| compound | system | theory | remark | result |
|---|---|---|---|---|
| gas-phase reaction GaMe2(OiPr) → GaHMe2 + Me2CO | - | PBE0-D3(BJ) | - | magnitude of the transition state's imaginary frequency 472 cm-1; C-H distance in the transition state (breaking bond) 1.794 Å; Ga-O distance in the transition state (breaking bond) 2.059 Å; Ga-H distance in the transition state (forming bond) 1.666 Å |
| amorphous TiO2 with 4.1 OH per nm² | reaction O-H* + Ru(cymene)(chd) → O-Ru(chd)(cymene·H)* (Ru(cymene)(chd) = (1,3-cyclohexadiene)(p-cymene)ruthenium), 1.46 nm² cell | r²SCAN+rVV10 | this method missed its lab check on barriers; a lower path may exist; one patch of a glass that a learned potential made | activation barrier (from the adsorbed state) 1.55 eV; transition-state energy (relative to the separated reactants) 0.26 eV |